Computed values

We ran LDA on Y2O3 (space group R-3c) (remark: doubtful: it includes the strain energy of another functional's geometry) and found that its ΔHf is -3.9 eV atom⁻¹. Measurements on Y2O3 (cubic, Ia-3) find a formation enthalpy of -455.4 kcal/mol (298 K). We ran LDA on a (100) slab of LaSbTe (space group P4/nmm) (4.4 Å film) (remark: doubtful) and found that its density of states within about 0.2 eV of the Fermi energy is 0.223 states/eV per atom.